DFT results

* AlN, boron dopant on an aluminum site complexed with a scandium dopant on an aluminum site, charge -1, spin 1/2, about C1 symmetry, nucleus: Al with 4 N at 1.82 to 1.90 Å, 3.25 Å from the atom with the most spin: r²SCAN on HSE06 geometries (remark: the isotropic part lacks core polarization) a_iso(²⁷Al) 55.7 MHz, ²⁷Al anisotropic hyperfine constant b (A∥ = a + 2b) 1.94 MHz
* alpha-Al2O3 (space group No. 167), gallium dopant on an aluminum site complexed with a nitrogen dopant on an oxygen site, charge +2, spin 1/2, about C1 symmetry, nucleus: Al with 6 O at 1.84 to 2.04 Å, 2.88 Å from the atom with the most spin: HSE06 hybrid DFT (remark: the isotropic part lacks core polarization) a_iso(²⁷Al) 14.3 MHz, ²⁷Al anisotropic hyperfine constant b (A∥ = a + 2b) 2.16 MHz